Calculated properties

Within PBEsol, orthorhombic perovskite LaYO3 (at 6 GPa) is found to have a lowest ω_opt(Γ) (< 0 if imaginary) of 68.36 cm⁻¹, a mean clamped-ion dielectric constant of 4.690 and a static refractive index n(0) averaged over directions of 2.166.

tetragonal LaAuZn2Ga [I-4m2, no. 119] was studied in r²SCAN, where its lowest ω_opt(Γ) (< 0 if imaginary) equals 37.38 cm⁻¹.

Within PBEsol, monoclinic InGaAl2Sb2As2 [Cm, no. 8] (+3.6% uniaxial strain along [010], other dimensions held) is found to have a lowest ω_opt(Γ) (< 0 if imaginary) of 39.46 cm⁻¹.

Within HSE06, spinel CdIn2O4 [Fd-3m, no. 227] (-2.4% biaxial strain in the (111) plane) is found to have a lowest ω_opt(Γ) (< 0 if imaginary) of 78.32 cm⁻¹.

Within PBEsol, trigonal Cd5SnS5Te [P3m1, no. 156] is found to have a lowest ω_opt(Γ) (< 0 if imaginary) of 16.75 cm⁻¹.

Within PET-OMAD-S (machine-learned potential), hexagonal CuAgBi [P6_3mc, no. 186] (on the lattice of CuInBi) is found to have a lowest ω_opt(Γ) (< 0 if imaginary) of 17.27 cm⁻¹.

tetragonal SrIr2B2N [I4/mmm, no. 139] (at 5 GPa) was studied in PET-OMat-S (machine-learned potential), where its lowest ω_opt(Γ) (< 0 if imaginary) equals 114.9 cm⁻¹.

Within r²SCAN, rhombohedral In6GaAlSb8 [R3m, no. 160] is found to have a lowest ω_opt(Γ) (< 0 if imaginary) of 19.70 cm⁻¹, a mean phonon thermal conductivity κph at a temperature of 300 K of 10.43 W/m·K, a lattice thermal conductivity κ⊥ (normal to c) at 300 K of 11.37 W/m·K, a c-axis phonon thermal conductivity κph at T = 300 K of 8.545 W/m·K and an isotopically pure lattice thermal conductivity κ_pure at 300 K, averaged over x, y and z of 10.50 W/m·K.